| crystal | space group | system | functional | remark | result |
|---|---|---|---|---|---|
| Ca3Hg2Ga | P4/mmm | - | LDA | - | lowest zone-centre optic mode frequency (negative when imaginary) 50.33 1/cm |
| In<sub>2</sub>GaAl<sub>2</sub>N<sub>5</sub> | R3m | - | r2SCAN+SOC | - | direction-averaged hole mass m<sub>h</sub> (harmonic mean) 0.480 m_e |
| Ag<sub>2</sub>InScSe<sub>3</sub>S | P1 | - | HSE12s | - | calculated direct gap E<sub>g</sub>,dir 2.393 eV |
| Sc<sub>2</sub>Ge | P4/nmm | - | PBEsol | - | C<sub>33</sub> 209.1 GPa; C<sub>44</sub> 54.83 GPa; free-carrier plasma energy averaged over all directions 2.446 eV; in-plane Drude plasma frequency 2.579 eV; Drude plasma frequency for light polarized along c 2.158 eV; direction-averaged ρλ 20.59 10⁻¹⁶ Ω m² |
| BaLaAg<sub>2</sub>Sb<sub>2</sub> | P-3m1 | on the lattice of BaLaPd2Sb2 | PBEsol | doubtful: two programs disagree under PBEsol | Drude plasma frequency for light polarized along c 0.613 eV; ρλ figure of merit for c-axis transport 276.3 10⁻¹⁶ Ω m² |
| Li<sub>7</sub>AgO<sub>4</sub> | P-43m | - | r2SCAN | - | mean atomic volume 9 A^3/atom |
| TiTaSnSe<sub>6</sub> | P3m1 | on the lattice of HfTaSnSe6 | r2SCAN+D3(BJ) | - | mean nearest-neighbour distance 2.631 Å; ⟨d⟩ from the Ti site to its 6 NNs 2.585 Å |
| L12 TiCo<sub>3</sub> | - | +1.5% biaxial strain in the (001) plane | r2SCAN | doubtful | DOS within ~0.2 eV of E<sub>F</sub> 0.785 states/eV per atom; avg. Fermi velocity v<sub>F</sub> 2.855 10⁵ m/s; near-E<sub>F</sub> spin polarization -92.18 %; largest local spin magnetic moment μ<sub>spin</sub> 1.454 μB; ΔE vs. the undeformed cell 1.183 meV/atom; average in-plane stress (tensile positive) 1.098 GPa |
| W2SO5 | P4mm | - | PBEsol | doubtful: it relaxed to a cell whose proportions differ from the given one's by over 8% | lowest zone-centre optic mode frequency (negative when imaginary) -60.87 1/cm |
| Ga2CO | R-3m | - | HSE06 | - | lowest zone-centre optic mode frequency (negative when imaginary) 65.14 1/cm |
| Cs<sub>2</sub>K<sub>2</sub>Mg<sub>4</sub>SbP<sub>3</sub> | I4mm | - | LDA | - | compression modulus 27 GPa |
| MoS<sub>3</sub> | P6<sub>3</sub> | - | PET-MAD-S 1.6 (machine-learned potential) | without LO-TO splitting | highest phonon wavenumber at q = 0 (without LO–TO splitting) 461 1/cm |
| Cu2ScLaO2Te2 | P4mm | lattice fixed to that of YScCu2O2Te2 | MACE-MPA-0 (machine-learned potential) | without LO-TO splitting | highest phonon wavenumber at q = 0 (without LO–TO splitting) 461 1/cm |
| trirutile-type MgBi<sub>2</sub>O<sub>6</sub> | - | +1% biaxial strain in the (001) plane | PBEsol | - | mean atomic volume 13 A^3/atom |
| Pd<sub>5</sub>Ga | P-62m | - | PET-MAD-S 1.6 (machine-learned potential) | - | C<sub>44</sub> 20.71 GPa; VRH Poisson's ratio 0.422; polycrystalline P-wave velocity 4.142 km/s; shear sound speed (polycrystalline) 1.520 km/s; Debye temperature from elastic constants 209.4 K |
| VRu<sub>2</sub>Hg | Fm-3m | at 10 GPa | LDA | without LO-TO splitting | highest phonon wavenumber at q = 0 (without LO–TO splitting) 227 1/cm |